Compound, Space group, Theory, "Smallest vertical gap relative to the band gap E_g, both from DD-r2SCANH [eV]"
zuktamrurite (iron diphosphide), -, DD-r²SCANH, 0.26
scheelite-type yttrium orthovanadate, -, DD-r²SCANH with spin-orbit coupling, 0.00
Cu3VSe4, P-43m, DD-r²SCANH with spin-orbit coupling, 0.36
ZrSn2Se4, "Pbam, no. 55", DD-r²SCANH with spin-orbit coupling, 0.05
Zn2Sn2SbP3, C2, DD-r²SCANH with spin-orbit coupling, 0.00
Mg3TeSe2, "Cc, no. 9", DD-r²SCANH with spin-orbit coupling, 0.00
corundum-type indium(III) sulfide, -, DD-r²SCANH with spin-orbit coupling, 0.23
KMgBO3, P213, DD-r²SCANH, 0.15